Calculations on the aqueous cleavage of the Si-Br bond of Si(SiH3)3-Br (a cluster model of silicon after a halogen's etch) by HF2⁻ (2 further explicit waters, etchant at 1 mol/L, associative path) with ωB97M-V/SMD//B3LYP-D4 (remark: this method missed its lab check; rough, as its top isn't a saddle) yield an activation free energy at 25 °C (largest rise from the reactants or any earlier minimum) of 28.9 kJ mol⁻¹, a log10(k<sub>Eyring</sub>/s⁻¹) per bond at 25 °C with 1 mol/L etchant of 7.7 and a log k<sub>2</sub> (Eyring, per bond, k<sub>2</sub> in M⁻¹ s⁻¹, 25 °C, infinite dilution) of 7.7.
With G0W0@ωB97X-D3(BJ)//ωB97X-D3(BJ), we obtain for gaseous Ir(allyl) (name: (allyl)iridium) (remark: not checked against measurements) a vertical ionization energy from occupied level 13 (counted from the HOMO, degenerate levels as one) of 25.0 eV.
With harmonic transition-state theory on rev-vdW-DF2, we obtain for SiClCH3(ads) → CH3(ads) + SiCl(ads) on HfSi(210) (Si termination, cell axes b < c < a) (remark: this method missed its lab check on barriers) a base-10 logarithm of the forward reaction rate constant in s⁻¹ at 200 °C of 1.1, a base-10 logarithm of the forward reaction rate constant in s⁻¹ at 300 °C of 3.2, a base-10 logarithm of the forward reaction rate constant in s⁻¹ at 400 °C of 4.8 and a log10 k<sub>b</sub> (s⁻¹ per site, unit coverages) at 300 °C of 10.2.
Calculations on an O atom (bonded to 1 In and 2 Ga; 2.91 Å from the defect) at an O vacancy holding two H (charge +2; as one H on metal and a hydroxyl; the missing O was bonded to 3 Ga; nearest metals Ga at 1.9 Å, Ga at 2.0 Å, Ga at 2.4 Å, In at 3.3 Å and Ga at 3.3 Å) in non-crystalline In-Ga oxide of metal composition In:Ga = 1:1 with LAK on r2SCAN geometries (remark: such values missed their lab check; a learned potential made the glass) yield a ¹⁷O quadrupole coupling constant (C_Q) of 5.47 MHz.
With HSE06 on r2SCAN geometries, we obtain for ZnO (P63mc) with Tl on 2.78% of the Zn sites (1.2×10²¹ cm⁻³) (periodic array of neutral dopants, at the undoped r2SCAN lattice, no spin-orbit coupling) (remark: not checked against measurements; its carriers are neither clearly free nor bound) a valence-band shift ΔE<sub>v</sub> relative to the undoped crystal, aligned at the host cores of 0.004 eV, a VBM spectral weight of 96 % and a percentage contribution of thallium to the valence band maximum (VBM) of 0.4 %.
With transition-state theory on r2SCAN+rVV10 with PBEsol's prefactor, we obtain for the isolated Sb adatom on Pd(111) at an A step (square microfacet) (remark: this method missed its lab check on barriers; the slab's magnetism may be an artefact; only a scale, as the barrier is under 3 kT) a terrace hopping rate per path at 250 °C of 2.2e+11 s⁻¹ and a terrace hopping rate per path at 400 °C of 3.6e+11 s⁻¹.
With binary-encounter-Bethe (BEB) theory on G0W0 levels//ωB97X-D3(BJ), we obtain for gaseous InH3 (name: indium trihydride) (remark: not checked against measurements) an electron-impact ionization rate constant (Maxwellian EEDF, T<sub>e</sub> = 2 eV) of 1.9e-16 m³/s, an electron-impact ionization rate constant (Maxwellian EEDF, T<sub>e</sub> = 3 eV) of 1.5e-15 m³/s, an electron-impact ionization rate constant (Maxwellian EEDF, T<sub>e</sub> = 5 eV) of 9.3e-15 m³/s and an electron-impact ionization rate constant (Maxwellian EEDF, T<sub>e</sub> = 10 eV) of 4.5e-14 m³/s.
With HSE06-D3(BJ)//r2SCAN+rVV10, we obtain for the reaction SiCl4(g) → SiCl3* + Cl* (dissociative adsorption) at two top atoms that face each other across a trough (bare Si and bare Si) on H-terminated Si(110) except at the reaction site (1.25 nm² cell) (remark: not checked against measurements) an energy of adsorption before reaction, with negative values for bound states of -0.47 eV and a reaction energy relative to the separated reactants of -2.48 eV.
Calculations on C replacing Al in indium aluminum arsenide (InAl<sub>3</sub>As<sub>4</sub>) (P-43m, #215) (an ordered alloy, with the pure elements as reservoirs) with rev-vdW-DF2 with HSE06 band edges (remark: not checked against measurements) yield a ΔH<sub>f</sub> (E<sub>F</sub> = E<sub>VBM</sub> + E<sub>g</sub>/2) of 5.01 eV and a q minimizing the formation energy E<sub>f</sub>(q) at E<sub>F</sub> = E<sub>g</sub>/2 above the VBM of 1 e.
Calculations on the band of the C-O stretch of CO bonded to Mo (the lower in wavenumber of 2 such; 4 modes per cell) at the reacting site after the step Mo(CO)6 → Mo(CO)5* + CO* on pristine Cu(111) (0.9 nm² cell) with r2SCAN+rVV10 (remark: not checked against measurements; the product may have lower forms) yield an out-of-plane IR intensity per cell of 5.7 km/mol.
Calculations on an O atom (in C2H6ClO3Si; bonded to O and C; accepting an H bond from O) of the adsorbed product of the step O-SiMe2Cl* + O3 → O-SiMeCl(OOOMe)* (earlier: SiMe2Cl2 binds at O-H and loses Cl as HCl) on OH-terminated α-cristobalite SiO<sub>2</sub>(101) bearing 4.9 single Si–OH groups per square nanometer (coverage 0.61 per nm²) with r2SCAN ΔSCF on r2SCAN+rVV10 geometries (remark: its lab check passed, but had no case like this; the product may have lower forms; less sure, as electrons probably drifted into a level that the hole pulls down) yield an O 1s core-level binding energy (CLBE, from the surface's pre-adsorption vacuum level, aligned to one measured peak) of 540.01 eV, a XPS chemical shift of O 1s from the substrate component of 2.03 eV and a final-state contribution to the O 1s core-level shift relative to the substrate peak of -0.31 eV.
Calculations on the gas-phase dissociative ionization e⁻ + TiCl3(hmds) → TiCl2(hmds)⁺ (rearranged) + Cl + 2 e⁻ (hmds: bis(trimethylsilyl)amido) with B2GP-PLYP-D3(BJ)//ωB97X-D3(BJ) (remark: not checked against measurements) yield a thermochemical threshold at 0 K of 10.47 eV.
With DD-PBE0 on HSE06 geometries, we obtain for a complex of the Al vacancy and Ca replacing Al in alpha-aluminum oxide (charge -3, spin 1/2, about C1 symmetry, nucleus: O with 4 Al at 1.87 to 2.05 Å, 2.74 Å from the atom with the most spin) an isotropic hyperfine interaction with the oxygen-17 nucleus of -6.46 MHz, an anisotropic ¹⁷O hyperfine coupling constant b (A∥ = a + 2b) of -5.08 MHz, a ¹⁷O quadrupole coupling constant of 1.73 MHz and a Voronoi spin population of the atom of 0.026 electrons.
Calculations on an N atom (bonded to N) of intact adsorbed N2O on (001)-oriented monoclinic HfO<sub>2</sub> after surface hydroxylation (7.6 × 10¹⁴ OH/cm² in bridging sites) (coverage 0.95 per nm²) with r2SCAN on r2SCAN+rVV10 geometries yield an atoms-in-molecules (AIM) charge on N in the ground state of 0.47 e.
With PBEsol ΔSCF on r2SCAN+rVV10 geometries, we obtain for an As atom (in AsH2; bonded to 2 H, and to 2 Al of the surface) of reacted AsH3 (split into AsH2 (on Al) and H (on N)) on bare (10-10) face of AlN (coverage 1.08 per nm²) (remark: not checked against measurements; other products may be lower) an As 3d5/2 core-level shift with respect to As bound to 3 H atoms in gaseous AsH<sub>3</sub> of -2.31 eV.
Calculations on Al on Ga's site next to Li on Ga's site in beta-Ga2O3 (C2/m) (charge 0, spin 1, on the Ga site with 4 O at a mean 1.84 Å and the Ga site with 6 O at a mean 2.00 Å, about C1 symmetry, nucleus: Ga with 4 O at 1.81 to 1.89 Å, 1.89 Å from the atom with the most spin) with r2SCAN on HSE06 geometries yield a C<sub>Q</sub>(⁶⁹Ga) of -22.4 MHz and a Voronoi spin population of the atom of -0.007 electrons.
Calculations on the etch step *InCl + Cl2(g) → *InCl-Cl + Cl (on 1 As), where Cl is shared with In (Cl2 splitting its Cl-Cl bond; once the site has reacted with 1 Cl2) on InAs (110) surface, no adsorbates (1.57 nm² cell) with r2SCAN+rVV10 yield a bond length of the newly formed In–Cl bond in the product state of 2.51 Å.
Calculations on vacancy-assisted Ge migration in VN (vanadium nitride) (P-6m2, #187) (on N's site, paired with a vacancy of N) with RPBE on r2SCAN geometries (remark: not checked against measurements; a structure wasn't relaxed in its final electronic state) yield a binding energy of the solute–vacancy pair (positive values mean binding) of 0.51 eV.
With r2SCAN+rVV10, we obtain for the reaction Si-N + H2S → Si-SH + H-N of one molecule with one Si-N bond in amorphous SiOCN with 11 at.% H (Si<sub>40</sub>O<sub>40</sub>N<sub>18</sub>C<sub>10</sub>H<sub>14</sub> model) (mean over 3 typical bonds) (remark: this method missed its lab check on reaction energies; the glass is a bond-switching model; at some sites the attacked bond doesn't fully break) a product-state energy with the free molecule plus empty glass as the zero of energy (negative = more stable) of 1.50 eV.
Calculations on Eu-doped m-ZrO<sub>2</sub> (P21/c), 6.25 cat% Eu, with 1.56% compensating O vacancies (stress-free, one quasi-random Zr30Eu2O63 cell) with r2SCAN+rVV10 yield a mean atomic charge of Eu from Bader analysis of 2.21 e, a mean atomic charge of Zr from Bader analysis of 2.68 e and a mean atomic charge of O from Bader analysis of -1.34 e.
Calculations on the reaction 3 Mo(C6H6)2(g) + 6 SiH2Cl2(g) → Mo3Si(s) + 6 C6H6(g) + SiCl4(g) + 4 SiCl2(g) + 6 H2(g) with optB88-vdW//rev-vdW-DF2 (remark: this method missed its lab check, putting depositions too far uphill) yield a ZPE-uncorrected reaction energy (electronic energies only) of -0.31 eV.
With LAK on r2SCAN geometries, we obtain for a Ga atom (neighbours O at 1.89, 1.95, 1.95, 1.99 and 2.02 Å; nearest metal Ga at 2.92 Å; 1.82 Å from the defect) at an O vacancy (charge +2; the missing O was bonded to 3 Ga; nearest metals Ga at 1.8 Å, Ga at 1.9 Å, Ga at 2.6 Å, Ga at 3.2 Å and Ga at 3.3 Å) in non-crystalline Ga-Zn oxide of metal composition Ga:Zn = 5:1 (remark: such values missed their lab check; a learned potential made the glass; includes a lasting rearrangement of the glass) a C_Q(⁷¹Ga) of 29.5 MHz and a η<sub>Q</sub> of 0.58.
With rev-vdW-DF2, we obtain for an ordered monolayer of the alkene C6H12 (Ge-H* + R-CH=CH2 → Ge-CH2CH2R*, R = butyl) on Ge(111):H (1 H per topmost Ge) (3.61 molecules per nm², 1 per cell) (remark: this kind of calculation missed its lab check) a film thickness from the topmost atom of the uncoated substrate to the topmost atom of the monolayer, ignoring hydrogen of 6.4 Å.
With HISS, we obtain for interstitial Si near the interface of HfO2/SiO2 on Si(001) (1.7 Å into the amorphous SiO2 from interface 2, the first interface of SiO2 with HfO2, bonded to 2 O at charge +2, bonded to 3 O + 1 Si at charge 0) (remark: one site in one model; includes a wider rearrangement of the stack; the defect moves or rebonds away from this site; not converged with the cell's size; the same calculation in HSE06 missed its lab check) an effective correlation energy U_eff at charge state +1 of 0.60 eV.
With HSE06 on r2SCAN geometries, we obtain for an In atom (bonded to 5 O; to 6 O without the defect; 3.58 Å from the defect) at interstitial H (charge +1; as a hydroxyl; nearest metals Ga at 2.4 Å, Ga at 2.4 Å, Ga at 2.7 Å, In at 3.1 Å and Ga at 3.1 Å) in amorphous mixed oxide of indium, gallium and zinc in the atomic proportions 1:4:1 (remark: such values missed their lab check, which had only other elements; a learned potential made the glass) a ¹¹⁵In quadrupole coupling C_Q (eQV_zz/h) of 193 MHz.
Calculations on O-covered Ag(100) at a coverage of 12.0 O atoms/nm², starting from the clean surface (1.33 nm² cell) with rev-vdW-DF2//r2SCAN+rVV10 (remark: a rebuilt layer, which a real surface needn't reach; r2SCAN+rVV10 missed its lab check on level shifts) yield a Φ of 4.89 eV and a ΔWF vs. unmodified surface of 0.36 eV.
With r2SCAN, we obtain for an H atom (neighbours In at 1.82 Å (which has 5 O), In at 1.87 Å (5 O); nearest O at 2.56 and 2.72 Å) at interstitial H (charge -1; as H on metal; nearest metals In at 1.8 Å, In at 1.9 Å, Zn at 2.6 Å, In at 3.2 Å and Zn at 3.5 Å) in non-crystalline In-Zn oxide of metal composition In:Zn = 2:1 (remark: such values missed their lab check, which had only other elements; a learned potential made the glass; usually not the lowest form at this charge) a ²H NMR quadrupolar coupling parameter C_Q of 0.078 MHz and a η<sub>Q</sub> of 0.10.
With r2SCAN+rVV10, we obtain for the band of the bend of CH bonded to two C and Ru (the 2nd highest in wavenumber of 6 such; one mode per cell) at the reacting site after the step RuCp2 → Ru(C5H5)* + C5H5* on pristine Mo(110) (1.1 nm² cell) (remark: such values missed their lab check in r2SCAN+rVV10; the product may have lower forms) a harmonic frequency of 1278 cm^-1 and a harmonic frequency with H replaced by D of 1001 cm^-1.
With PBEsol ΔSCF on r2SCAN+rVV10 geometries, we obtain for a Cl atom (in Cl2Sn; bonded to Sn, and to Si of the surface; one of 2 alike) of reacted SnCl4 (split into Cl2Sn (on Co and Si) and 2 × Cl (on Co and Si)) on clean CoSi<sub>2</sub>(111) surface with Si–Co–Si trilayer termination (coverage 0.91 per nm²) (remark: not checked against measurements; other products may be lower) a Cl 2p3/2 BE shift (after adding the work function of the surface without adsorbates, reference: Cl attached to Sn in SnCl<sub>4</sub> vapor) of -2.36 eV.
With binary-encounter-Bethe (BEB) theory on G0W0 levels//ωB97X-D3(BJ), we obtain for gaseous Y(OH)(OiPr)2 (name: hydroxodiisopropoxoyttrium) (remark: not checked against measurements) a total electron-impact ionization cross section Q<sub>ion</sub>(10 eV) of 0.114 Å², a total electron-impact ionization cross section Q<sub>ion</sub>(12 eV) of 1.11 Å², a total electron-impact ionization cross section Q<sub>ion</sub>(15 eV) of 3.95 Å², a total electron-impact ionization cross section Q<sub>ion</sub>(20 eV) of 10.2 Å², a total electron-impact ionization cross section Q<sub>ion</sub>(30 eV) of 18.9 Å² and a total electron-impact ionization cross section Q<sub>ion</sub>(50 eV) of 26.5 Å².
Calculations on SiHCl2 adsorbed on Si-terminated IrSi(011) (axes b < a < c) precovered with 5.1 F per nm² (1.57 nm² cell) with rev-vdW-DF2 (remark: this method missed its lab check on clean surfaces; an adsorbed state may be short-lived) yield a shift in adsorption energy vs. the clean surface (positive if weaker) of 0.35 eV.
With r2SCAN+rVV10//rev-vdW-DF2, we obtain for HCOOH on the dmpd-covered Ru(0001) surface (1.3 dmpd nm⁻²) (1.59 nm² cell, dmpd: 2,4-dimethylpentadienyl) (remark: the same calculation in rev-vdW-DF2 missed its lab check on clean surfaces; the clean surface's cell may differ in width) a shift in adsorption energy vs. the clean surface (positive if weaker) of 0.12 eV.